First-principles data

crystal	space group	method	remark	E$_{mix}$ (ref. Ni$_2$AuAgSn$_4$ and Co$_2$AuAgSn$_4$, both C2/m) [meV/atom]
CoNiAuAgSn4	Cm	AM05	doubtful: it includes the strain energy of another functional's geometry	1.718